DFT results

DFT-HSE06 predicts that the complex formed by substitutional C on the O site and substitutional Si on the Hf site in polar orthorhombic HfO2 (Pca21, No. 29) (charge -1, spin 1/2, on the O site with 4 Hf at a mean 2.18 Å, about C1 symmetry, nucleus: Hf with 6 O at 2.05 to 2.29 Å and 1 C at 2.42 Å, 2.42 Å from the atom with the most spin) (remark: this charge is never the stable one; the electron may be partly the host's own; the isotropic part lacks core polarization) has a ¹⁷⁷Hf principal hyperfine coupling constant (smallest in magnitude) of -11.3 MHz, an intermediate-magnitude principal value of the ¹⁷⁷Hf hyperfine tensor of -13.3 MHz and a ¹⁷⁷Hf HFC principal value A_ii (greatest in magnitude) of -14.9 MHz.

DFT-HSE06 gives Sc on Hf's site in HfSiO4 (I41/amd) (charge 0, spin 1/2, about C1 symmetry, nucleus: Hf with 8 O at 2.07 to 2.30 Å, 2.16 Å from the atom with the most spin) (remark: a lower, rearranged state exists; the isotropic part lacks core polarization) a ¹⁷⁷Hf principal hyperfine coupling constant (smallest in magnitude) of -16.3 MHz, an intermediate-magnitude principal value of the ¹⁷⁷Hf hyperfine tensor of -17.2 MHz and a ¹⁷⁷Hf HFC principal value A_ii (greatest in magnitude) of -18.7 MHz.